Q: What does transition-state theory on optB88-vdW//r²SCAN+rVV10 (no better than guessing on published processes) give for the initial uptake of HfCl4 after the inhibitor methanesulfonic acid (100 Pa; a layer with a one-molecule gap in each cell wherever it stays) on bare Cu(111) surface relative to amorphous SiO<sub>2</sub> with 4.1 OH nm⁻² (under 10 Pa of precursor) (remark: r2SCAN+rVV10 missed its lab check on sticking probabilities; first steps on ideal surfaces, not a film's selectivity; one patch of a glass that a learned potential made; the slab has a lower form; this approach missed its lab check on selectivity; uptake on Cu(111) is rough; uptake on SiO2 may be too low)?
A: The log10 of the uptake rate ratio of Cu(111) to SiO<sub>2</sub> at 150 °C is 0.3 and the log10 of the uptake rate ratio of Cu(111) to SiO<sub>2</sub> at 250 °C is 0.9.